Formula & System & Theory & Remark & ⟨d⟩ of the stretching bonds [Å] \\
\hline
clean Si(111)-2×2 with adatoms & band of the Si-H stretch of SiH bonded to four Si (one mode per cell) at the reacting site after the step PH3(g) → PH2* + H* (at an adatom and the nearest rest atom (bare Si and bare Si)), computational cell 1.5 nm² in area & rev-vdW-DF2 & the product may have lower forms & 1.509 \\
(101)-oriented alpha-cristobalite SiO₂ with 4.9 Q3 Si-OH surface sites per nm² & band of the symmetric C-H stretch of CH2 bonded to C and Si (one mode per cell) at the reacting site after the step O-H* + Si(nPr)(OMe)3 → O-Si(nPr)(OMe)2* + MeOH, computational cell 1.6 nm² in area & GGA-PBEsol & the product may have lower forms & 1.108 \\